DFT results

[DFT-LDA] ZnK₂SiTe₄ (I4̄2m, No. 121): volume = 29.3 Å³ per atom
[hybrid DFT (HSE06)] CdZnRbBO₃Cl₂ (R3, No. 146): computed band gap = 4.75 eV